First-principles data

MACE-MPA-0+D3(BJ) (machine-learned potential) run on ordered SiS₀.₅Se₁.₅ (space group C2/m) finished: formation energy = -0.50 eV/atom
r2SCAN run on antifluorite K₂ReBr₆ (space group Fm3̄m) (remark: not the ground state) finished: formation energy = -1.32 eV/atom; vs experiment: formation enthalpy -1036 kJ/mol (single crystal, 298 K)
HSE06 run on Ti₂TaSi₆ (space group C222) finished: formation energy = -0.58 eV/atom
r2SCAN run on CaCl2-type PtO₂ finished: formation energy = -0.64 eV/atom; vs experiment: PtO2 (phase not stated): formation enthalpy -0.46287 eV/atom (298 K)
AM05 run on CaFeCoC₂ (space group I4̄m2) (remark: doubtful: it includes the strain energy of another functional's geometry) finished: formation energy = -0.16 eV/atom
PBEsol run on chalcopyrite In₀.₅Ga₀.₅Sb finished: formation energy = -0.09 eV/atom
PBEsol run on BeZnS₂ (space group Pmn2₁) finished: formation energy = -0.94 eV/atom
PBEsol run on SrNiCu₂ (space group R3m) finished: formation energy = -0.03 eV/atom